First-principles data

According to harmonic transition-state theory on RPBE//rev-vdW-DF2, the splitting of surface-bound SiCl4 into adsorbed SiCl3 and one chlorine adatom on the silicon-terminated (112) face of tetragonal MoSi2 precovered with 5.6 iodine atoms per square nanometer (1.24 nm² cell) (remark: the barrier may be too high, as the path starts above the reactants' lowest state; the surface itself rearranges; the layer rearranges into a higher form than its reference, and a lower one may exist; the search may have missed a lower arrangement of the layer; may be too fast, as any rise to the separated fragments isn't counted) has a log₁₀ of the reaction probability per gas-surface collision at 300 °C, without blocking by the layer of -38.4.